| formula | symmetry | system | theory | remark | result |
|---|---|---|---|---|---|
| chalcopyrite CuAlSe₂ | - | Ni incorporated on the Al sublattice (Ni_Al), 1 in 10 | PBEsol+SOC | doubtful: the moment doesn't fit the electron count, so bands are partly filled on this k-mesh | total magnetization of the cell 2.704 μB; largest atomic spin magnetic moment 1.102 μB; largest absolute orbital contribution to an atom's magnetic moment 0.110 μB |
| Cs2CrF6 | Fm-3m | (110) surface, 9.4 Å film | N12-SX | - | calculated bandgap 2.97 eV |
| Mg₂Rh (110) | I4/mmm, No. 139 | 11.2 Å film | SevenNet-l3i5 (machine-learned potential) | - | surface energy 0.84 J/m2 |
| In3Al3S2Te4 | Cm | - | HSE06+D3 | - | calculated bandgap 2.01 eV |